Crystal	Symmetry	Case	Method	Remark	Isotropic ⁶⁹Ga hyperfine coupling a [MHz]	Axial ⁶⁹Ga hyperfine coupling b (A∥ = a + 2b) [MHz]
GaN	-	complex of substitutional In on the Ga site and substitutional Mn on the Ga site (In$_{\mathrm{Ga}}$–Mn$_{\mathrm{Ga}}$), charge 0, spin 2, about Cs symmetry, nucleus: Ga with 4 N at 1.94 Å, 3.26 Å from the atom with the most spin, mean of 2 alike	HSE	the isotropic part lacks core polarization	10.3	0.72
beta-Ga2O3	C2/m	Ca on Ga's site next to In on Ga's site, charge +1, spin 1, on the Ga site with 6 O at a mean 2.00 Å and the Ga site with 6 O at a mean 2.00 Å, about C1 symmetry, nucleus: Ga with 6 O at 1.92 to 2.08 Å, 2.08 Å from the atom with the most spin	DD-PBE0 on HSE06 geometries	the isotropic part lacks core polarization	-20.1	-0.25
zinc-blende GaAs	F-43m	Si on As's site next to a vacancy of As, charge -1, spin 1/2, about C1 symmetry, nucleus: Ga with 3 As at 2.48 to 2.49 Å, with the most spin	DD-PBE0 on HSE06 geometries	this charge is never the stable one; the isotropic part lacks core polarization	1937	62.9
zinc-blende GaP	F-43m	Pd on Ga's site, charge 0, spin 3/2, about Td symmetry, nucleus: Ga with 4 P at 2.36 Å, 7.7 Å from the atom with the most spin, mean of 12 alike	PBEsol on HSE06 geometries	the ground state is unsure; the isotropic part lacks core polarization	4.64	0.55
HfZrO4	Pc	Ga on Hf's site next to a vacancy of O, polar orthorhombic phase, Hf and Zr in alternate (001) planes, charge +2, spin 1/2, on the O site with 2 Hf and 1 Zr at a mean 2.11 Å, about C1 symmetry, nucleus: Ga with 5 O at 1.88 to 2.12 Å, part of the defect, 2.01 Å from the atom with the most spin	r2SCAN on HSE06 geometries	the isotropic part lacks core polarization; in a test radical the isotropic part was over 25% off the all-electron value	-65.6	-1.24